When the aqueous conversion of [Mo(C4H4O6)(H2O)3]⁺ (octahedral, quartet, ligand bound by 1 alcohol OH and 2 carboxyl O, protonated at alcohol O and coordinated alcohol O) to [Mo(C4H5O6)(OH)(H2O)4]⁺ (octahedral, quartet, ligand bound by 1 carboxyl O, protonated at alcohol O ×2 and carboxyl O) (balanced by liquid water; ligand, in any protonation state: L-tartrate) is calculated with LC-ωPBE-D3(BJ)/SMD//B3LYP-D4 with no outer waters (remark: not checked against measurements), the standard-state Gibbs free energy change (25 °C) is 37.8 kJ mol⁻¹.

We ran LC-ωPBE-D3(BJ)/SMD//B3LYP-D4 with no outer waters on the aqueous conversion of [Ce(C2H3O2)3(H2O)4] (distorted tricapped trigonal prismatic, doublet, ligand bound by 5 carboxyl O) to [Ce(C2H3O2)3(H2O)5] (square antiprismatic, doublet, ligand bound by 3 carboxyl O) (balanced by liquid water; ligand, in any protonation state: acetate) (remark: not checked against measurements) and found that its standard-state Gibbs free energy change (25 °C) is 9.4 kJ mol⁻¹.

We ran PBE0-D3(BJ)/SMD//B3LYP-D4 with no outer waters on the aqueous conversion of [VO(C3H3O4)(C3H4O4)(OH)]⁺ (distorted octahedral, singlet, ligand bound by 4 carboxyl O, protonated at carboxyl O ×3) to [VO(C3H3O4)(C3H4O4)(OH)(H2O)2]⁺ (octahedral, singlet, ligand bound by 2 carboxyl O, protonated at carboxyl O ×3) (balanced by liquid water; ligand, in any protonation state: malonate) (remark: not checked against measurements) and found that its standard-state Gibbs free energy change (25 °C) is 9.2 kJ mol⁻¹.

When the aqueous conversion of [NbO(C3H2O4)(C3H3O4)(H2O)2] (distorted pentagonal bipyramidal, singlet, ligand bound by 4 carboxyl O, protonated at carboxyl O) to [NbO(C3H2O4)(C3H3O4)(H2O)] (octahedral, singlet, ligand bound by 4 carboxyl O, protonated at carboxyl O) (balanced by liquid water; ligand, in any protonation state: malonate) is calculated with PBE0-D3(BJ)/SMD//B3LYP-D4 with no outer waters (remark: not checked against measurements), the standard-state Gibbs free energy change (25 °C) is -0.8 kJ mol⁻¹.

We ran r2SCAN-D4/SMD//B3LYP-D4 with no outer waters on the aqueous conversion of [Ru(NH3)2(H2O)4]⁴⁺ (octahedral, triplet) to [Ru(NH3)2(H2O)5]⁴⁺ (capped trigonal prismatic, singlet) (water gained or lost referenced to the liquid) (remark: not checked against measurements) and found that its standard-state Gibbs free energy change (25 °C) is 55.4 kJ mol⁻¹.

When the aqueous conversion of [Ce(C3H6NO2)(H2O)7]²⁺ (capped square antiprismatic, doublet, ligand bound by 1 amine N and 1 carboxyl O) to [Ce(C3H6NO2)(H2O)8]²⁺ (tricapped trigonal prismatic, doublet, ligand bound by 1 carboxyl O) (balanced by liquid water; ligand, in any protonation state: L-alaninate) is calculated with LC-ωPBE-D3(BJ)/SMD//B3LYP-D4 with no outer waters (remark: not checked against measurements), the standard-state Gibbs free energy change (25 °C) is 25.8 kJ mol⁻¹.

When the aqueous conversion of [Mn(C6H5O7)(OH)(H2O)4]²⁻ (distorted octahedral, sextet, ligand bound by 1 carboxyl O, protonated at alcohol O) to [Mn(C6H5O7)(OH)(H2O)]²⁻ (trigonal bipyramidal, sextet, ligand bound by 1 alcohol OH and 2 carboxyl O, protonated at coordinated alcohol O) (balanced by liquid water; ligand, in any protonation state: citrate) is calculated with LC-ωPBE-D3(BJ)/SMD//B3LYP-D4 with no outer waters (remark: not checked against measurements), the standard-state Gibbs free energy change (25 °C) is -54.2 kJ mol⁻¹.

We ran PBE0-D3(BJ)/SMD//B3LYP-D4 with no outer waters on the aqueous conversion of [Ca(C2H4NO2)(OH)(H2O)5] (capped trigonal prismatic, singlet, ligand bound by 1 carboxyl O) to [Ca(C2H4NO2)(OH)(H2O)4] (capped trigonal prismatic, singlet, ligand bound by 1 amine N and 1 carboxyl O) (balanced by liquid water; ligand, in any protonation state: glycinate) (remark: not checked against measurements) and found that its standard-state Gibbs free energy change (25 °C) is -5.2 kJ mol⁻¹.